| Compound | Symmetry | Case | Functional | Remark | Result |
|---|---|---|---|---|---|
| S2SbTe3Y6(010) surface | C2/m | 6.2 Å thin film | r2SCAN+rVV10 | - | vacuum work function 2.69 eV |
| Cu3SbSe4 | I-42m | copper-site lithium (Li_Cu) (site 1 of 2), 1/12 substitution | LDA | doubtful: it includes the strain energy of another functional's geometry | ΔE_sub -1.77 eV |